Computed values

Q: What does RPBE-D3//r2SCAN+rVV10 give for AlCl3 adsorbed on freestanding monolayer h-BN (undissociated, 0.74 molecules/nm²) (remark: not checked against measurements; counts from the monomer, though the vapour can be largely dimers)?
A: The E_ads (negative for stable adsorption) is -0.69 eV.

Q: What does HSE06 on r2SCAN geometries give for a Ga atom (neighbours O at 1.87, 1.88 and 1.97 Å; nearest metal Ga at 2.63 Å; 1.12 Å from the defect) with the most spin in its sphere at an O vacancy (charge +1; the missing O was bonded to 2 Ga and 1 Zn; nearest metals Ga at 1.1 Å, Ga at 2.1 Å, Zn at 2.4 Å, Zn at 3.1 Å and Zn at 3.6 Å) in amorphous In-Ga-Zn-O (In:Ga:Zn = 1:3:6) (remark: not checked against measurements; a learned potential made the glass; this method's Ga and In couplings were 30 to 70% too small in two measured radicals; the isotropic part lacks core polarization; this form is never the stable one in HSE06)?
A: The isotropic hyperfine parameter for ⁶⁹Ga is 986 MHz, the ⁶⁹Ga principal HFCC (smallest in magnitude) is 919 MHz, the intermediate-magnitude ⁶⁹Ga A-tensor principal component is 925 MHz and the gallium-69 principal hyperfine parameter A of largest magnitude is 1114 MHz.

Q: What does ωB97X-D3(BJ) give for the gas-phase reaction Hf(CH3O)(MeCp)2(CH3) + SiH3NHSiH3 → Hf(N(SiH3)2)(MeCp)2(CH3) + CH3OH (second reactant: a molecular model of an imide bridge; surface modeled: silicon nitride)?
A: The length of the reacting Hf–O bond in the first reactant is 1.95 angstrom, the MBO(Hf–O) for the reacting bond in the first reactant is 1.03, the Hirshfeld stockholder charge of the first reactant's hafnium atom is 0.56 e, the r(H-N) for the reacting bond of reactant 2 is 1.01 angstrom and the Mayer bond order of the reacting H-N bond in the second reactant is 0.91.

Q: What does harmonic transition-state theory on RPBE//rev-vdW-DF2 give for the reaction of adsorbed Si3H8 with adsorbed I to form adsorbed SiH3SiH2SiH2 and adsorbed HI on the Si-terminated (110) facet of Mo3Si (remark: an adsorbate has partly split)?
A: The lg(k_rev/s⁻¹) at 300 °C, site-normalised, unit coverages is 8.3.

Task: estimate the LAK on r2SCAN geometries result for an O atom (neighbours Ga at 1.85 Å (which has 4 O), Ga at 1.86 Å (3 O), In at 2.22 Å (5 O); 3.1 Å from the defect) at an O vacancy (charge +1; the missing O was bonded to 2 In and 1 Ga; nearest metals Ga at 1.8 Å, In at 2.4 Å, In at 3.0 Å, Zn at 3.1 Å and In at 3.4 Å) in amorphous InGaZnO4 of low density (5.53 g/cm³) (remark: a learned potential made the glass; it may ionize in a larger cell; this form is never the stable one in HSE06).
Answer: s-projected atomic spin population (PAW sphere) 0.009 electrons and p component of the local spin magnetization in the PAW sphere 0.035 electrons

Q: What does harmonic transition-state theory on r2SCAN+rVV10//rev-vdW-DF2 give for the elementary step SiBr2CH3* + * → SiBrCH3* + Br* on NbSi2(10-12) with Si termination (remark: the same calculation in rev-vdW-DF2 missed its lab check on barriers; no saddle, as the path falls straight to the products)?
A: The log10(k1/s⁻¹), forward step, T = 200 °C is 11.7, the log10(k1/s⁻¹), forward step, T = 300 °C is 11.8, the log10(k1/s⁻¹), forward step, T = 400 °C is 12.0 and the lg(k_rev/s⁻¹) at 300 °C, site-normalised, unit coverages is 6.5.

Q: What does DD-RSH-CAM give for W on Ge's site in cristobalite-like GeSe2 in I-42d (remark: spin-orbit coupling matters here, and is left out; less sure for a partly filled d or f shell; a charge may not be stable)?
A: The (2+/+) defect level above the top of the valence band is 0.18 eV and the (2+/+) defect level below the bottom of the conduction band is 2.69 eV.

Task: estimate the rev-vdW-DF2 result for an AcBbA BcCaB-stacked α-In2Se3 bilayer with the fourfold-coordinated sides facing inward (P⊥ = 2 GPa, sites bottom → top, anions uppercase) (remark: not checked against measurements; a layer's own planes slip at some shifts, so it may keep its form only by symmetry).
Answer: computed VBM–CBM gap 0.47 eV

Task: estimate the ωB97M-V//r2SCAN+rVV10 with a CCSD(T) cluster correction result for the ligand transfer F* + GeCl4 → Cl* + GeFCl3, which hands Cl to a top Si atom (originally bonded to 3 O and 1 F) on α-cristobalite SiO2(101) with an F coverage of 4.9 nm⁻² (1.63 nm² slab cell) (remark: r2SCAN+rVV10 missed its lab check on barriers).
Answer: activation energy Ea, referenced to the adsorbed state 2.36 eV, apparent activation barrier relative to the separated reactants 1.97 eV, reverse activation energy from the adsorbed products 1.61 eV and largest cumulative energy rise from any state to a later one on the reaction and desorption pathway 2.36 eV

Q: What does r2SCAN+rVV10 give for the Si-terminated fluorite NiSi2(111) / one sheet of graphene / Si-terminated fluorite NiSi2(111) junction (listed from the bottom up, matched at 3:7:3 surface cells, strained by up to 0.7%, each crystal's close-packed rows turned from the last one's by 11° then 11°, the two leads aligned, taking the sheet's zigzag rows) (remark: the same calculation in r2SCAN missed its lab check; an idealized interface)?
A: The work of adhesion (between the graphene and the upper NiSi2) is 0.38 J/m².

Task: estimate the ωB97M-V//ωB97X-D3(BJ) result for the gas-phase dissociative electron attachment e⁻ + OsMe3 → OsMe2 + CH3⁻ (remark: not checked against measurements).
Answer: 0 K thermochemical threshold energy 2.54 eV

Task: estimate the rev-vdW-DF2 result for Al(hfac)(CH3)2 adsorbed on Cu(111) (hfac: hexafluoroacetylacetonate).
Answer: ΔZPE of adsorption -0.01 eV, net charge of the adsorbed species by Bader analysis -0.10 e, work function change upon adsorption at one adsorbate per 1.41 nm² -0.12 eV and highest harmonic wavenumber of the adsorbate 3154 cm^-1

Q: What does RPBE//rev-vdW-DF2 give for AlClI adsorbed on the Al/Ir-terminated IrAl(110) surface (remark: the same calculation in rev-vdW-DF2 missed its lab check; some starts fell apart, so it may be short-lived)?
A: The formation energy relative to Al(s), HCl(g), HI(g) and H2(g) is -3.47 eV.

Q: What does DD-RSH-CAM give for Al-site Ti in AlSb?
A: The nearest-neighbour Ti–Sb distance, charge state 0 is 2.73 angstrom, the Ti displacement from the ideal lattice site, charge state 0 is 0.13 angstrom, the nearest-neighbour Ti–Sb distance, charge state -1 is 2.76 angstrom and the Ti displacement from the ideal lattice site, charge state -1 is 0.04 angstrom.

Task: estimate the PBE0-D3(BJ)/SMD//B3LYP-D4 with no outer waters and a literature proton hydration energy result for the aqueous hydrolysis step [Ge(C2H3O2)(OH)4]⁻ + H2O → [Ge(C2H3O2)(OH)5]²⁻ + H⁺ (ligand, in any protonation state: acetate) (remark: the same calculation in ωB97M-V/SMD missed its lab check; the method's mean absolute error on like measurements is 4.1 log units).
Answer: pKa (25 °C) 21.2

Q: What does hybrid DFT (HSE06) give for Ag on Zn's site in wurtzite ZnO in P63mc (charge +1, spin 1, about Cs symmetry, nucleus: Zn with 4 O at 1.95 to 1.99 Å, 3.17 Å from the atom with the most spin, mean of 2 alike) (remark: the isotropic part lacks core polarization)?
A: The smallest-magnitude principal value of the ⁶⁷Zn hyperfine tensor is -3.40 MHz, the principal component of A(⁶⁷Zn) with the second-largest absolute value is -4.01 MHz and the ⁶⁷Zn A-tensor principal value (largest by magnitude) is -5.43 MHz.